{"compound": "gaseous AsMePh", "system": "name: methyl(phenyl)arsenic", "method": "ωB97M-V//ωB97X-D3(BJ)", "remark": "not checked against measurements", "EA (adiabatic) [eV]": 1.15}
{"compound": "gaseous Ti(NH2)2(NMe2)", "system": "name: diamido(dimethylamido)titanium", "method": "CCSD(T)//ωB97X-D3(BJ)", "remark": "not checked against measurements; a ground state's spin is unsure; the ion is at best metastable", "EA (adiabatic) [eV]": -0.05, "vertical electron detachment energy of the anion [eV]": 0.29}
{"compound": "gaseous Mo(iPr)F4", "system": "name: tetrafluoro(isopropyl)molybdenum", "method": "ωB97M-V//ωB97X-D3(BJ)", "remark": "not checked against measurements", "EA (adiabatic) [eV]": 2.76}
{"compound": "gaseous CF3CH2I", "system": "name: 1,1,1-trifluoro-2-iodoethane", "method": "ωB97M-V//ωB97X-D3(BJ)", "remark": "not checked against measurements", "EA (adiabatic) [eV]": 1.09}
{"compound": "gaseous SiCl(OH)3", "system": "name: chlorotrihydroxysilane", "method": "PBE0-D3(BJ)//ωB97X-D3(BJ)", "remark": "not checked against measurements; the ion is at best metastable", "adiabatic electron affinity for forming the anion as weakly bound fragments [eV]": -0.14, "vertical detachment energy of the anion (weakly bound fragments) [eV]": 4.04}
{"compound": "gaseous MoCl4I", "system": "name: tetrachloroiodomolybdenum", "method": "ωB97M-V//ωB97X-D3(BJ)", "remark": "not checked against measurements", "EA (adiabatic) [eV]": 4.42}
{"compound": "gaseous TiCl(OH)2", "system": "name: chlorodihydroxotitanium", "method": "ωB97M-V//ωB97X-D3(BJ)", "remark": "not checked against measurements; a ground state's spin is unsure", "EA (adiabatic) [eV]": 0.67, "vertical electron detachment energy of the anion [eV]": 1.25}
{"compound": "gaseous AlCl(NH2)2", "system": "name: diamidochloroaluminium", "method": "r2SCAN-D4//ωB97X-D3(BJ)", "remark": "not checked against measurements; the ion is at best metastable", "EA (adiabatic) [eV]": 0.12, "vertical electron detachment energy of the anion [eV]": 1.34}